Task: estimate the MACE-MPA-0 (machine-learned potential) result for SiNbCN [P4/mmm].
Answer: Voigt–Reuss–Hill shear modulus 78.35 GPa, Young's modulus E in the Hill approximation 212.2 GPa, single-crystal elastic constant C11 402.4 GPa, single-crystal elastic constant C12 138.5 GPa, single-crystal elastic constant C13 199.2 GPa and single-crystal elastic constant C33 303.4 GPa

Q: What does MACE-MPA-0 (machine-learned potential) give for SnGe3Se3Te [P4/mmm]?
A: The Voigt–Reuss–Hill shear modulus is 27.69 GPa, the Young's modulus E in the Hill approximation is 71.11 GPa, the single-crystal elastic constant C11 is 141.1 GPa, the single-crystal elastic constant C12 is 12.18 GPa, the single-crystal elastic constant C13 is 12.30 GPa and the single-crystal elastic constant C33 is 137.9 GPa.

Task: estimate the EAM (force field) result for trigonal WMoAl₁₀ [P312].
Answer: Voigt–Reuss–Hill shear modulus 20.85 GPa, Young's modulus E in the Hill approximation 56.83 GPa, single-crystal elastic constant C11 107.1 GPa, single-crystal elastic constant C12 60.72 GPa, single-crystal elastic constant C13 45.20 GPa and single-crystal elastic constant C33 107.1 GPa

Task: estimate the SevenNet-0 (machine-learned potential) result for LaBiAl2O6 [P-3m1].
Answer: Voigt–Reuss–Hill shear modulus 27.17 GPa, Young's modulus E in the Hill approximation 77.04 GPa, single-crystal elastic constant C11 155.8 GPa, single-crystal elastic constant C12 151.2 GPa, single-crystal elastic constant C13 142.6 GPa and single-crystal elastic constant C33 249.0 GPa

Q: What does SevenNet-0 (machine-learned potential) give for tetragonal CaPbHf₂O₆ [P4/mmm]?
A: The Voigt–Reuss–Hill shear modulus is 82.45 GPa, the Young's modulus E in the Hill approximation is 212.4 GPa, the single-crystal elastic constant C11 is 331.5 GPa, the single-crystal elastic constant C12 is 85.63 GPa, the single-crystal elastic constant C13 is 85.19 GPa and the single-crystal elastic constant C33 is 327.4 GPa.

Q: What does PBEsol give for cubic Al₄PN₃ [P4̄3m]?
A: The Voigt–Reuss–Hill shear modulus is 82.86 GPa, the Young's modulus E in the Hill approximation is 211.1 GPa, the single-crystal elastic constant C11 is 224.6 GPa, the single-crystal elastic constant C12 is 120.7 GPa, the single-crystal elastic constant C44 is 113.3 GPa and the Poisson's ratio (Voigt–Reuss–Hill average) is 0.274.

Q: What does PBE give for orthorhombic SnGeO₄ [Cmmm]?
A: The Voigt–Reuss–Hill shear modulus is 85.98 GPa and the Young's modulus E in the Hill approximation is 220.9 GPa.

Task: estimate the PET-OMat-S (machine-learned potential) result for tetragonal RbHg₄As₃ [P4/mmm] (remark: doubtful: it relaxed to a cell whose proportions differ from the given one's by over 8%).
Answer: Voigt–Reuss–Hill shear modulus 6.03 GPa, Young's modulus E in the Hill approximation 16.97 GPa, single-crystal elastic constant C11 39.86 GPa, single-crystal elastic constant C12 26.39 GPa, single-crystal elastic constant C13 25.48 GPa and single-crystal elastic constant C33 40.25 GPa

Task: estimate the PBE result for AlB2P2As [P3m1].
Answer: Voigt–Reuss–Hill shear modulus 85.35 GPa, Young's modulus E in the Hill approximation 204.0 GPa, single-crystal elastic constant C11 226.0 GPa, single-crystal elastic constant C12 44.85 GPa and single-crystal elastic constant C13 45.12 GPa

Q: What does PBEsol give for SnSiO4 [F-43m]?
A: The Voigt–Reuss–Hill shear modulus is 22.67 GPa, the Young's modulus E in the Hill approximation is 63.63 GPa, the single-crystal elastic constant C11 is 124.3 GPa, the single-crystal elastic constant C12 is 101.9 GPa and the single-crystal elastic constant C44 is 36.23 GPa.

Q: What does SevenNet-0 (machine-learned potential) give for orthorhombic Fe₃Co₇ [Amm2]?
A: The Voigt–Reuss–Hill shear modulus is 54.03 GPa and the Young's modulus E in the Hill approximation is 142.3 GPa.

Task: estimate the MACE-MPA-0 (machine-learned potential) result for ScBSb2 [Cm].
Answer: Voigt–Reuss–Hill shear modulus 21.52 GPa and Young's modulus E in the Hill approximation 55.21 GPa

Q: What does SevenNet-0 (machine-learned potential) give for Ta5CrC3Si3 [Cm]?
A: The Voigt–Reuss–Hill shear modulus is 62.81 GPa and the Young's modulus E in the Hill approximation is 171.6 GPa.

Task: estimate the vdW-DF-C09 result for trigonal titanium disulfide (TiS₂) [P3̄m1] (on the lattice of SnS2).
Answer: Voigt–Reuss–Hill shear modulus 16.60 GPa, Young's modulus E in the Hill approximation 32.41 GPa, single-crystal elastic constant C11 76.44 GPa, single-crystal elastic constant C12 1.48 GPa, single-crystal elastic constant C13 -4.14 GPa and single-crystal elastic constant C33 6.55 GPa

Task: estimate the PET-OMAD-S (machine-learned potential) result for Rb4TiSe4 [P-43m].
Answer: Voigt–Reuss–Hill shear modulus 7.92 GPa, Young's modulus E in the Hill approximation 20.24 GPa, single-crystal elastic constant C11 30.48 GPa, single-crystal elastic constant C12 7.53 GPa and single-crystal elastic constant C44 6.16 GPa

Task: estimate the MACE-MPA-0 (machine-learned potential) result for orthorhombic Ti₂CoNiSi₂ [Amm2].
Answer: Voigt–Reuss–Hill shear modulus 82.23 GPa and Young's modulus E in the Hill approximation 214.3 GPa

Q: What does MACE-MPA-0+D3(BJ) (machine-learned potential) give for Zn4GeSiO8 [I-4]?
A: The Voigt–Reuss–Hill shear modulus is 38.37 GPa, the Young's modulus E in the Hill approximation is 104.4 GPa, the single-crystal elastic constant C11 is 148.2 GPa, the single-crystal elastic constant C12 is 107.8 GPa, the single-crystal elastic constant C13 is 111.5 GPa and the single-crystal elastic constant C33 is 168.7 GPa.

Task: estimate the PBE result for tetragonal Ga₃PAs₂ [I4̄m2].
Answer: Voigt–Reuss–Hill shear modulus 43.95 GPa, Young's modulus E in the Hill approximation 107.8 GPa, single-crystal elastic constant C11 131.6 GPa, single-crystal elastic constant C12 20.59 GPa and single-crystal elastic constant C13 44.86 GPa

Q: What does MACE-MPA-0 (machine-learned potential) give for LaEuO3 [P3m1]?
A: The Voigt–Reuss–Hill shear modulus is 36.02 GPa, the Young's modulus E in the Hill approximation is 96.65 GPa, the single-crystal elastic constant C11 is 168.4 GPa, the single-crystal elastic constant C12 is 95.92 GPa, the single-crystal elastic constant C13 is 71.90 GPa and the single-crystal elastic constant C33 is 121.7 GPa.

Q: What does MACE-MPA-0 (machine-learned potential) give for monoclinic TiSn₂PtSe₈ [C2/m]?
A: The Voigt–Reuss–Hill shear modulus is 13.70 GPa, the Young's modulus E in the Hill approximation is 35.34 GPa, the Poisson's ratio (Voigt–Reuss–Hill average) is 0.290, the longitudinal wave speed c_L in a polycrystal is 2.795 km/s, the transverse wave speed c_T in a polycrystalline solid is 1.520 km/s and the Debye characteristic temperature from elastic data is 170.5 K.

Q: What does PET-OMat-S (machine-learned potential) give for rhombohedral RuFe₃Sn₄ [R3]?
A: The Voigt–Reuss–Hill shear modulus is 38.76 GPa, the Young's modulus E in the Hill approximation is 100.3 GPa, the single-crystal elastic constant C11 is 144.5 GPa, the single-crystal elastic constant C12 is 80.26 GPa, the single-crystal elastic constant C13 is 32.59 GPa and the single-crystal elastic constant C33 is 152.8 GPa.

Task: estimate the MACE-MPA-0 (machine-learned potential) result for tetragonal Hf₂TiCN₂ [I4mm].
Answer: Voigt–Reuss–Hill shear modulus 176.1 GPa, Young's modulus E in the Hill approximation 437.0 GPa, single-crystal elastic constant C11 518.4 GPa, single-crystal elastic constant C12 175.3 GPa, single-crystal elastic constant C13 152.1 GPa and single-crystal elastic constant C33 534.0 GPa

Q: What does PET-OMat-S (machine-learned potential) give for rhombohedral Zr₅CN₄ [R3̄m]?
A: The Voigt–Reuss–Hill shear modulus is 136.6 GPa, the Young's modulus E in the Hill approximation is 342.4 GPa, the single-crystal elastic constant C11 is 408.6 GPa, the single-crystal elastic constant C12 is 135.1 GPa, the single-crystal elastic constant C13 is 153.8 GPa and the single-crystal elastic constant C33 is 382.4 GPa.

Task: estimate the MACE-MPA-0 (machine-learned potential) result for orthorhombic TiWMoSi₆ [Fmm2].
Answer: Voigt–Reuss–Hill shear modulus 157.1 GPa and Young's modulus E in the Hill approximation 381.3 GPa

Q: What does PET-OMat-S (machine-learned potential) give for monoclinic Al₄SbPAs₂ [Pm]?
A: The Voigt–Reuss–Hill shear modulus is 35.69 GPa, the Young's modulus E in the Hill approximation is 90.21 GPa, the Poisson's ratio (Voigt–Reuss–Hill average) is 0.264, the Vickers hardness (empirical model) is 5.389 GPa, the longitudinal wave speed c_L in a polycrystal is 5.645 km/s and the transverse wave speed c_T in a polycrystalline solid is 3.198 km/s.

Experimentally, InAs (F-43m) has a Young's modulus of 74 GPa. Experimentally, InAs (zincblende, F-43m) has a shear modulus of 31.4 GPa (isotropic polycrystal average).
Q: What does r2SCAN give for wurtzite indium arsenide?
A: The Voigt–Reuss–Hill shear modulus is 28.16 GPa, the Young's modulus E in the Hill approximation is 72.54 GPa, the single-crystal elastic constant C11 is 98.04 GPa, the single-crystal elastic constant C12 is 42.21 GPa, the single-crystal elastic constant C13 is 29.67 GPa and the single-crystal elastic constant C33 is 114.7 GPa.

Q: What does PBEsol give for cubic Ba₂TiMnO₆ [Fm3̄m] (remark: not the ground state)?
A: The Voigt–Reuss–Hill shear modulus is 116.3 GPa, the Young's modulus E in the Hill approximation is 287.3 GPa, the single-crystal elastic constant C11 is 312.0 GPa, the single-crystal elastic constant C12 is 114.6 GPa, the single-crystal elastic constant C44 is 129.8 GPa and the maximum atom-resolved spin moment is 2.586 μ_B.

Q: What does PET-OMat-S (machine-learned potential) give for BaSrAsCl [P4/mmm]?
A: The Voigt–Reuss–Hill shear modulus is 18.82 GPa, the Young's modulus E in the Hill approximation is 47.13 GPa, the single-crystal elastic constant C11 is 54.94 GPa, the single-crystal elastic constant C12 is 27.07 GPa, the single-crystal elastic constant C13 is 9.92 GPa and the single-crystal elastic constant C33 is 81.55 GPa.

Task: estimate the PET-OMat-S+D3(BJ) (machine-learned potential) result for NaMg4LaAs4 [P2/m].
Answer: Voigt–Reuss–Hill shear modulus 34.17 GPa and Young's modulus E in the Hill approximation 84.19 GPa

Q: What does SevenNet-l3i5 (machine-learned potential) give for cubic Sr₂WReO₆ [Fm3̄m]?
A: The Voigt–Reuss–Hill shear modulus is 29.34 GPa, the Young's modulus E in the Hill approximation is 83.21 GPa, the single-crystal elastic constant C11 is 240.3 GPa, the single-crystal elastic constant C12 is 133.1 GPa, the single-crystal elastic constant C44 is 19.14 GPa and the Poisson's ratio (Voigt–Reuss–Hill average) is 0.418.

Task: estimate the EAM (force field) result for tetragonal CoPtCu₂ [P4mm].
Answer: Voigt–Reuss–Hill shear modulus 50.77 GPa, Young's modulus E in the Hill approximation 136.8 GPa, single-crystal elastic constant C11 223.7 GPa, single-crystal elastic constant C12 91.90 GPa, single-crystal elastic constant C13 134.1 GPa and single-crystal elastic constant C33 178.8 GPa

Q: What does PET-OMat-S (machine-learned potential) give for rhombohedral Ni₂OSe [R3̄m]?
A: The Voigt–Reuss–Hill shear modulus is 46.40 GPa, the Young's modulus E in the Hill approximation is 120.1 GPa, the single-crystal elastic constant C11 is 146.1 GPa, the single-crystal elastic constant C12 is 87.58 GPa, the single-crystal elastic constant C13 is 53.10 GPa and the single-crystal elastic constant C33 is 193.3 GPa.